clean W(110) single-crystal surface, ordered monolayer of the sulfonic acid C12H26O3S (R-SO3H → RSO3* + ½ H2, R = dodecyl), areal density 4.04 nm⁻², 2-molecule supercell | optB88-vdW on rev-vdW-DF2 geometries (remark: not checked against measurements) | reaction energy per molecule (from the uncoated surface and the gas, negative if favourable): -3.84 eV
clean Cu(111) single-crystal surface, ordered monolayer of the sulfonic acid C18H38O3S (R-SO3H → RSO3* + ½ H2, R = octadecyl), areal density 4.55 nm⁻², 1-molecule supercell | optB88-vdW on rev-vdW-DF2 geometries (remark: not checked against measurements) | reaction energy per molecule (from the uncoated surface and the gas, negative if favourable): -3.21 eV
pristine m-HfO2(-111), ordered monolayer of the carboxylic acid C5H10O2 (R-COOH → RCOO* + H*, R = butyl, H* on a surface anion), areal density 2.29 nm⁻², 1-molecule supercell | rev-vdW-DF2 (remark: not checked against measurements) | reaction energy per molecule (from the uncoated surface and the gas, negative if favourable): -2.91 eV | reaction energy per area (from the uncoated surface and the gas, negative if favourable): -6.7 eV/nm²
clean Mo(110) single-crystal surface, ordered monolayer of the carboxylic acid C7H6O2 (R-COOH → RCOO* + ½ H2, R = phenyl), areal density 3.58 nm⁻², 1-molecule supercell | r2SCAN+rVV10 on rev-vdW-DF2 geometries (remark: not checked against measurements; a carboxylate has bent over, and binds through its carbon too) | reaction energy per molecule (from the uncoated surface and the gas, negative if favourable): -2.84 eV